First-principles data

Task: estimate the RPBE result for B diffusion along the coincidence interface of Cu(111) with Ru(0001) (near-coincidence match 13:12, rotated through 16.1°, Ru layer strained in plane by -2.7% and -2.7%) (remark: the same calculation in r2SCAN missed its lab check; an idealized interface).
Answer: sum of migration energy along [-101] and any defect formation energy 0.78 eV, sum of migration energy along [1-21] and any defect formation energy 0.78 eV, change in diffusion activation energy from bulk to boundary (direction of lowest activation energy) -0.10 eV and activation energy of the triple product sδD_gb minus that of bulk diffusion (easiest direction) -1.84 eV